Task: estimate the HSE06+D3(BJ)//r2SCAN+rVV10 result for 4-atom Mg cluster supported on α-cristobalite SiO2(101) with a single-silanol density of 4.9 nm⁻² (minimum-energy configuration found, non-reacted with the surface) (remark: the same calculation in r2SCAN+rVV10 missed its lab check).
Answer: average adatom–adatom binding energy per atom of the cluster, isolated-adatom reference (positive = attractive) 0.32 eV, average binding energy per atom of the supported cluster, free-atom reference (positive = bound) 0.63 eV and binding energy relative to separate adsorbed clusters of 2 and 2 atoms (positive if bound) 1.02 eV

Task: estimate the PBEsol result for a 4-atom Au nanocluster on the CH3-capped Si(111) surface, one CH3 per top Si atom (minimum-energy configuration found, non-reacted with the surface) (remark: the same calculation in r2SCAN+rVV10 missed its lab check; may include a change of the surface itself; an atom lies within the surface; includes the cost of raising sunken adatoms to the surface; the intact adatom is only metastable; rests on an intact structure that is metastable against reacting with the surface).
Answer: average adatom–adatom binding energy per atom of the cluster, isolated-adatom reference (positive = attractive) 0.80 eV and dissociation energy for loss of one atom as an isolated adatom 1.83 eV

Task: estimate the PBEsol result for Ti_6 on clean distorted-cubic TaN(100) (minimum-energy configuration found, non-reacted with the surface) (remark: the same calculation in r2SCAN+rVV10 missed its lab check; the intact adatom is only metastable; a larger cell may hold a lower, longer shape; rests on an intact structure that is metastable against reacting with the surface; a soft, vacancy-free slab, unlike the real crystal).
Answer: average adatom–adatom binding energy per atom of the cluster, isolated-adatom reference (positive = attractive) 1.23 eV and dissociation energy for loss of one atom as an isolated adatom 1.81 eV

Task: estimate the r2SCAN+rVV10 result for a supported 5-atom W cluster on hydroxylated m-HfO2(-111) bearing 2.3 terminal and 2.3 bridging OH groups per square nanometre (minimum-energy configuration found, non-reacted with the surface) (remark: this method missed its lab check; rests on an intact structure that is metastable against reacting with the surface).
Answer: average adatom–adatom binding energy per atom of the cluster, isolated-adatom reference (positive = attractive) 2.77 eV, dissociation energy for loss of one atom as an isolated adatom 3.92 eV, formation energy per atom with respect to bulk metal 3.21 eV, average binding energy per atom of the supported cluster, free-atom reference (positive = bound) 5.14 eV and binding energy relative to separate adsorbed clusters of 3 and 2 atoms (positive if bound) 5.15 eV

Task: estimate the PBEsol result for W_4 on single-layer WS2 (minimum-energy configuration found, non-reacted with the surface) (remark: the same calculation in r2SCAN+rVV10 missed its lab check; the intact adatom is only metastable; rests on an intact structure that is metastable against reacting with the surface).
Answer: average adatom–adatom binding energy per atom of the cluster, isolated-adatom reference (positive = attractive) 3.52 eV and dissociation energy for loss of one atom as an isolated adatom 5.73 eV

Q: What does r2SCAN+rVV10 give for the clean GaAs(110) surface with an adsorbed Nb_4 cluster (minimum-energy configuration found, non-reacted with the surface) (remark: this method missed its lab check; a much lower form counts as reacted only by a slightly stretched bond; a larger cell may hold a lower, longer shape; rests on an intact structure that is metastable against reacting with the surface; the flat form isn't level)?
A: The average adatom–adatom binding energy per atom of the cluster, isolated-adatom reference (positive = attractive) is 0.85 eV, the formation energy per atom with respect to bulk metal is 1.64 eV, the average binding energy per atom of the supported cluster, free-atom reference (positive = bound) is 5.12 eV and the binding energy relative to separate adsorbed clusters of 2 and 2 atoms (positive if bound) is 1.41 eV.

Task: estimate the rev-vdW-DF2 result for a 2-atom Sn cluster on a free monolayer of MoS2, with one top S in 16 missing (lowest form found, unreacted with the surface) (remark: the same calculation in r2SCAN+rVV10 missed its lab check; each separated part has a vacancy of its own; the flat form isn't level).
Answer: average adatom–adatom binding energy per atom of the cluster, isolated-adatom reference (positive = attractive) -0.28 eV and dissociation energy for loss of one atom as an isolated adatom -0.56 eV

Q: What does r2SCAN+rVV10 give for a 5-atom Ag cluster on monolayer 1T-SnS2 (lowest form found, unreacted with the surface) (remark: this method missed its lab check)?
A: The average adatom–adatom binding energy per atom of the cluster, isolated-adatom reference (positive = attractive) is 0.31 eV, the dissociation energy for loss of one atom as an isolated adatom is 0.39 eV, the formation energy per atom with respect to bulk metal is 1.10 eV, the average binding energy per atom of the supported cluster, free-atom reference (positive = bound) is 2.07 eV and the binding energy relative to separate adsorbed clusters of 3 and 2 atoms (positive if bound) is 1.22 eV.

Task: estimate the PBEsol result for a 2-atom Bi cluster on bare β-Si3N4(0001) (minimum-energy configuration found, non-reacted with the surface) (remark: the same calculation in r2SCAN+rVV10 missed its lab check; the surface is metastable, as it has a lower form).
Answer: average adatom–adatom binding energy per atom of the cluster, isolated-adatom reference (positive = attractive) 0.62 eV, dissociation energy for loss of one atom as an isolated adatom 1.24 eV and average binding energy per atom of the supported cluster, free-atom reference (positive = bound) 3.70 eV

Task: estimate the PBEsol result for a 5-atom Mg cluster on monolayer MoTe2 (lowest form found, unreacted with the surface) (remark: the same calculation in r2SCAN+rVV10 missed its lab check).
Answer: average adatom–adatom binding energy per atom of the cluster, isolated-adatom reference (positive = attractive) 0.46 eV, dissociation energy for loss of one atom as an isolated adatom 0.72 eV, formation energy per atom with respect to bulk metal 0.87 eV, average binding energy per atom of the supported cluster, free-atom reference (positive = bound) 0.85 eV and binding energy relative to separate adsorbed clusters of 3 and 2 atoms (positive if bound) 0.82 eV

Q: What does r2SCAN+rVV10 give for a 3-atom Co cluster on TiN(111) capped by 1 ML NH occupying the N sites of the following layer (minimum-energy configuration found, non-reacted with the surface) (remark: this method missed its lab check; the intact adatom is only metastable; rests on an intact structure that is metastable against reacting with the surface; an idealized termination)?
A: The average adatom–adatom binding energy per atom of the cluster, isolated-adatom reference (positive = attractive) is 0.34 eV.

Task: estimate the r2SCAN+rVV10 result for Mg2 cluster on Ru(0001) (minimum-energy configuration found, non-reacted with the surface) (remark: this method missed its lab check; the program warned about an electronic state).
Answer: average adatom–adatom binding energy per atom of the cluster, isolated-adatom reference (positive = attractive) -0.06 eV and dissociation energy for loss of one atom as an isolated adatom -0.11 eV

Q: What does r2SCAN+rVV10 give for the clean ZrN(100) surface with an adsorbed Re_6 cluster (minimum-energy configuration found, non-reacted with the surface) (remark: this method missed its lab check; the program warned about an electronic state)?
A: The average adatom–adatom binding energy per atom of the cluster, isolated-adatom reference (positive = attractive) is 1.68 eV, the dissociation energy for loss of one atom as an isolated adatom is 1.46 eV, the formation energy per atom with respect to bulk metal is 2.07 eV, the average binding energy per atom of the supported cluster, free-atom reference (positive = bound) is 5.89 eV, the binding energy relative to separate adsorbed clusters of 4 and 2 atoms (positive if bound) is 2.59 eV and the binding energy relative to separate adsorbed clusters of 3 and 3 atoms (positive if bound) is 3.94 eV.

Task: estimate the PBEsol result for W3 cluster adsorbed on the clean (-111) surface of monoclinic ZrO2 (minimum-energy configuration found, non-reacted with the surface) (remark: the same calculation in r2SCAN+rVV10 missed its lab check; rests on an intact structure that is metastable against reacting with the surface).
Answer: average adatom–adatom binding energy per atom of the cluster, isolated-adatom reference (positive = attractive) 2.16 eV, dissociation energy for loss of one atom as an isolated adatom 3.56 eV, formation energy per atom with respect to bulk metal 3.59 eV and average binding energy per atom of the supported cluster, free-atom reference (positive = bound) 5.56 eV